- CaAg2SnSe4 [I222]: r2SCAN+rVV10 elastic stiffness constant C44 3.9 GPa, elastic stiffness constant C55 10.8 GPa, elastic stiffness constant C66 3.2 GPa
- Hf4CuIn [P4/mmm]: r²SCAN 5d-projected electron count per Hf site in the occupied bands 3.1, Hf 5d-band center vs. EF (occupied states) -1.88 eV, 3d-projected electron count per Cu site in the occupied bands 9.6, Cu 3d-band center vs. EF (occupied states) -3.57 eV, 5s-projected electron count per In site in the occupied bands 1.1, In 5s-band center vs. EF (occupied states) -6.14 eV
- TiZnIn [P63/mmc]: r²SCAN elastic stiffness constant C11 180 GPa, elastic stiffness constant C12 81.6 GPa, elastic stiffness constant C13 43.9 GPa, elastic stiffness constant C33 171 GPa, elastic stiffness constant C44 65.3 GPa
- NdCoGe3 [I4mm]: r²SCAN unscreened intraband plasma energy 3.55 eV, smallest principal Drude plasma energy ħω_p 3.46 eV, lowest plasmon energy 16.19 eV, solar energy absorption of an opaque layer 42 %, visible light transmittance of a 10 nm film 17 %, hyperbolic bandwidth 0.00 eV
- MnP-type iridium monosilicide [Pnma]: r²SCAN bulk resistivity times mean free path along the axis where the product is largest 68.0 ×10⁻¹⁶ Ω m²
- ScAu8 [I4/mmm]: r²SCAN (remark: metallic, and in good metals electrons carry most of the heat) ratio of bulk to shear moduli (K/G) 8.16, longitudinal acoustic velocity 3.14 km s⁻¹, sound velocity vT (shear mode) 1.02 km s⁻¹, average elastic wave velocity vm 1.16 km s⁻¹, Debye temp. 132 K, κ_min 0.42 W m⁻¹ K⁻¹
- Tl3LaCe2Se6 [C2/m]: r2SCAN+rVV10 CBM effective mass 15.00 m_e
- SrLaNi4Si2 [P-6m2]: r²SCAN CIELAB lightness L* 76, color coordinate a* -1, b* coordinate in CIELAB colour space 5, C* value in CIELAB color space 5